Computed values

We ran HSE06 at r2SCAN's lattice on Be on Si's site next to interstitial H in 4H-SiC (P63mc) (4H polytype, charge -1, nearly C3v symmetry, local vibrational mode: the 3rd highest of 4, in a phonon gap) (remark: its lab check passed, but had no case like this) and found that its harmonic frequency ω is 680 1/cm.